Simulation summary

## tetragonal chromium(III) tantalate (space group I4_1md), neutral V_O, O-rich
r2SCAN results
ΔE_f: 5.69 eV

## monoclinic MnFeSi2 (space group P2_1), neutral V_Mn, Mn-rich
r2SCAN results
ΔE_f: 1.14 eV

## rhombohedral Sr2AsBr (space group R-3m), neutral V_Br, Br-rich
r²SCANh results
ΔE_f: 4.38 eV

## Hf2Zr2N3 (space group C2/m), neutral N vacancy, N-rich
r2SCAN results
ΔE_f: 3.84 eV

## orthorhombic Na2PdS2 (space group Cmc2_1), neutral V_Pd, Pd-rich
r²SCAN+rVV10 results
ΔE_f: 2.52 eV

## tetragonal LiTiVO4 (space group P4_3), neutral Vac_O, O-rich
r²SCAN+U results
ΔE_f: 5.79 eV

## trigonal Ge5As2Te8 (space group P-3m1), neutral V_Te, Te-rich
r²SCAN+rVV10 results
ΔE_f: 1.44 eV

## YCr(BO3)2 (space group R-3), neutral O vacancy, O-rich
r²SCAN+U results
ΔE_f: 6.55 eV

## AgInSnSe4 (space group I-4), neutral Se vacancy, Se-rich
r²SCAN+rVV10 results
ΔE_f: 1.75 eV

## monoclinic Ca2IrSn2 (space group C2/m), neutral V_Ca, Ca-rich
r2SCAN results
ΔE_f: 2.97 eV

## monoclinic Ba2CoTeO6 (space group C2/m), neutral V_O, O-rich
r²SCAN+U results
ΔE_f: 3.44 eV

## Ca2MgIrO6 (space group P21/c), neutral O vacancy, O-rich
r2SCAN results
ΔE_f: 3.26 eV

## trigonal YHf2N3 (space group P-3m1), neutral V_N, N-rich
r2SCAN results
ΔE_f: 3.82 eV

## orthorhombic AgInTeS (space group I2_12_12_1), neutral V_Ag, Ag-rich
r²SCAN+rVV10 results
ΔE_f: 0.70 eV

## half-Heusler ZrPdSn, neutral V_Pd, Pd-rich
r²SCAN+rVV10 results
ΔE_f: 2.70 eV

## rhombohedral BiGaO3 (space group R3c), neutral V_O, O-rich
r²SCAN+rVV10 results
ΔE_f: 4.74 eV